First-principles data

| Formula | Symmetry | Case | Theory | Result |
|---|---|---|---|---|
| Mg₂BeCd₃Te₆ | P3m1 | - | r²SCAN | lattice parameter a 4.507 Å; unit-cell edge length c 22.30 Å; theoretical density 4.913 g/cm^3; ⟨d_NN⟩ 2.727 Å |
| VTi₅C₆ | C2/m | ε_biax = -0.75% in the (100) plane | r²SCAN | lattice parameter a 5.277 Å; b-axis length 9.053 Å; unit-cell edge length c 5.226 Å; theoretical density 5.105 g/cm^3; ⟨d_NN⟩ 2.124 Å; shortest C–X distance (X in the first shell) 2.112 Å |